Calculated properties

Calculations on Sc3MnPd4 [P4/mmm] with MACE-MPA-0 (machine-learned potential) (remark: without LO-TO splitting) yield a highest Γ-point phonon frequency of 195 cm-1.